compound  method  remark  ΔE of reaction with adsorbates at infinite separation [eV]
cyclo[C(CH(CH₃)₂)CH(O)CHC(CH₂)CHCH](ads) + O(ads) → cyclo[C(C(CH₃)₂)CH(O)CHC(CH₂)CHCH](ads) + OH(ads) on Ru(0001)  optB88-vdW//rev-vdW-DF2  not checked against measurements  0.76